First-principles data

r2SCAN on r2SCAN+rVV10 geometries gives an F atom (bonded to 2 Al of the surface) of reacted XeF2 (split into Xe (with no bond to the surface) and 2 × F (on Al)) on a-Al2O3 with OH coverage of 7.2 nm⁻² (coverage 0.90 per nm²) (remark: one small patch, and a learned potential made the glass; the surface is metastable, as it has a lower form; other products may be lower) a F Bader charge (ground state) of -0.88 e, a Q_Bader of F (final state, incl. core-hole charge) of -0.05 e and an adsorbate's uptake of Bader electrons in response to core ionisation (overstates the charge transfer) of 0.13.
HSE06 predicts that an O vacancy with added H near the interface of amorphous HfO2 on amorphous In3GaZn2O8 (0.1 Å into the amorphous HfO2 from interface 1) (remark: one site in one model; a lower structure may be missing; the passivant doesn't stay bonded at the defect; includes a wider rearrangement of the stack; not checked against measurements) has an E_b (positive if bound) vs. interstitial H 5.6 Å into amorphous HfO2, E_F at the valence band maximum of amorphous In3GaZn2O8 of 0.93 eV and an E_b (positive if bound) vs. interstitial H 5.6 Å into amorphous HfO2, E_F at the conduction band minimum of amorphous In3GaZn2O8 of 0.93 eV.
RPBE on rescaled r2SCAN geometries gives one additional O atom incorporated in an amorphous W36Si14N50 matrix (in one cell, at the most stable site, with nearby atoms Si 1.66, W 2.16, W 2.60, W 2.61 Å away, without zero-point energy) (remark: not checked against measurements; a learned potential made the glass) a dissolution energy per atom from gaseous triplet O2 at the most stable site of -3.21 eV.
r2SCAN+rVV10//rev-vdW-DF2 gives the reaction CH3C(O)NC* → CH3CO* + CN* on Rh(111) (remark: the same calculation in rev-vdW-DF2 missed its lab check; the slab's lower magnetic state isn't used) a forward barrier E_a,fwd, referenced to the adsorbed reactant of 1.02 eV.
r2SCAN-D4//rev-vdW-DF2 gives solid Ti(C4H9Se)2(C5H5)2 (C4H9Se has SMILES CC(C)(C)[Se-]) (molecular crystal, space group C2/c, 2 formula units per primitive cell, an ordered model of a disordered crystal) (remark: the same calculation in rev-vdW-DF2 missed its lab check on differences between like compounds) an electronic energy change on sublimation (no vibrational terms) of 109.1 kJ/mol, a Δ_subH at 298 K of 107.2 kJ/mol and a D4 London dispersion contribution to the sublimation energy (no vibrations) of 78.3 kJ/mol.
LDA predicts that Sc-doped wurtzite GaN with Sc on 4.17% of cation sites (stress-free, one quasi-random Ga46Sc2N48 cell, lowest unconstrained path found for polarization reversal in 48 formula units) (remark: not checked against measurements) has a barrier height for polarization switching of 116.0 meV per formula unit.
B2GP-PLYP-D3(BJ)//ωB97X-D3(BJ) predicts that the gas-phase ion-pair formation e⁻ + SiCl2(OMe) → SiCl(OMe)⁺ + Cl⁻ + e⁻ (remark: not checked against measurements) has a 0 K thermochemical threshold energy of 8.19 eV.
r²SCAN predicts that interstitial H in amorphous In-Ga oxide (In:Ga = 1:5) (charge -1, with H bonded to In at 1.75 Å, In at 2.04 Å, and 2.18 Å from the nearest O) (remark: a learned potential made the glass; this method's wavenumbers just missed their lab check) has a highest harmonic wavenumber of H of 1814 1/cm and a net Bader charge of H of -0.44 e.